DFT results

1. Fe$_{2}$Si$_{3}$ (P-4c2, #116), biaxial ε$_{∥}$ = +0.75%, (001) plane: DFT (PBEsol) strain-induced change in total energy 1.658 meV/atom, direction-averaged in-plane stress σ$_{ip}$ (positive for tension) 3.083 GPa
2. zinc-blende SiGe (F-43m), +5.4% shear strain between [110] and [001]: MACE-MPA-0 (machine-learned potential) strain-induced change in total energy 10.69 meV/atom, tangential stress 2.908 GPa